Calculated properties

When LuF3 (space group Pm-3m) (no spin) is calculated with r²SCAN, the calculated density is 4.89 g/cm^3 and the energy of cohesion is 6.01 eV per atom. As measured, LuF3 (Pnma) has a density of 8.44 g/cm³. When YC (space group Pnma) is calculated with r²SCAN, the calculated density is 5.30 g/cm^3, the formation energy with respect to competing phases is 147 meV per atom, the energy of cohesion is 6.18 eV per atom and the electronic density of states at the Fermi level N(EF) is 0.42 per eV per atom.